First-principles data

DD-PBE0 on HSE06 geometries gives a complex of F incorporated on the O sublattice and Ti incorporated on the Hf sublattice in monoclinic hafnium oxide (No. 14) (charge -1, spin 1, on the O site with 3 Hf at a mean 2.08 Å, about C1 symmetry, nucleus: O with 3 Hf at 2.09 to 2.18 Å and 1 Ti at 2.21 Å, 2.21 Å from the atom with the most spin) an isotropic ¹⁷O hyperfine coupling a of 2.23 MHz, an axial ¹⁷O hyperfine coupling b (A∥ = a + 2b) of 0.67 MHz, a quadrupole coupling eQVzz/h of ¹⁷O of -0.62 MHz and a net spin on the atom (in its Voronoi cell) of 0.036 electrons.
hybrid DFT (HSE06) predicts that Mn incorporated on the Al sublattice in sapphire (alumina) (charge 0, spin 2, about C1 symmetry, nucleus: O with 3 Al at 1.83 to 1.96 Å and 1 Mn at 2.08 Å, 2.08 Å from the atom with the most spin) has an isotropic ¹⁷O hyperfine coupling a of -10.2 MHz, an axial ¹⁷O hyperfine coupling b (A∥ = a + 2b) of -1.92 MHz, a quadrupole coupling eQVzz/h of ¹⁷O of 2.30 MHz, a field-gradient asymmetry η of 0.48, a net spin on the atom (in its Voronoi cell) of 0.051 electrons and a net s spin on the atom (in its PAW sphere) of 0.005 electrons.
hybrid DFT (HSE06) gives a complex of C incorporated on the O sublattice and Sc incorporated on the Hf sublattice in HfZrO4 (HZO) (No. 7) (polar orthorhombic phase, Hf and Zr in alternate (001) planes, charge 0, spin 1/2, on the O site with 2 Hf and 1 Zr at a mean 2.11 Å, about C1 symmetry, nucleus: O with 2 Hf at 2.10 to 2.22 Å and 2 Zr at 2.12 to 2.34 Å, 4.64 Å from the atom with the most spin) (remark: this charge is never the stable one) an isotropic ¹⁷O hyperfine coupling a of -6.27 MHz, an axial ¹⁷O hyperfine coupling b (A∥ = a + 2b) of -1.37 MHz, a quadrupole coupling eQVzz/h of ¹⁷O of -1.30 MHz, a field-gradient asymmetry η of 0.16, a net spin on the atom (in its Voronoi cell) of 0.009 electrons and a net s spin on the atom (in its PAW sphere) of 0.001 electrons.
r²SCAN on HSE06 geometries gives Tc incorporated on the Zr sublattice in baddeleyite (zirconia) (charge +1, spin 1, about C1 symmetry, nucleus: O with 1 Tc at 2.09 Å and 3 Zr at 2.19 to 2.34 Å, 2.09 Å from the atom with the most spin) (remark: in a test radical the isotropic part was over 25% off the all-electron value) an isotropic ¹⁷O hyperfine coupling a of -5.09 MHz and an axial ¹⁷O hyperfine coupling b (A∥ = a + 2b) of 3.16 MHz.